Crystal  Symmetry  System  Theory  Result
Rb₂GeCl₄  #62  (210) face  r2SCAN+rVV10  specific surface energy 0.2 J/m²
iron cobalt beryllium arsenide (Fe₂Co₂BeAs₂)  #87  -  r2SCAN  max. atomic moment 2.56 μ_B; Js 0.00 T; abs((N_↑ − N_↓)/(N_↑ + N_↓)) at EF 0.00 %; energy by which FM order is favored over the best competing order -10 meV per magnetic atom